Compound & Space group & Case & Method & Remark & Maximum stable defect charge q [e] \\
\hline
wurtzite ZnO & P63mc & N on O's site next to S on O's site & DFT-HSE06 & N_O–S_O(+4) may not be converged; N_O–S_O can rearrange into a lower defect; shallow levels aren't counted & 4 \\